Si solute at the Σ13 (320)/[001] symmetrical tilt grain boundary of fcc Cu, one impurity atom per 0.69 nm²
functional: r²SCAN
remark: not checked against measurements
free-surface segregation energy, ΔE_seg^FS, relative to substitutional solute in bulk Cu, with the solute where cleavage leaves it (negative = segregation favored): -0.35 eV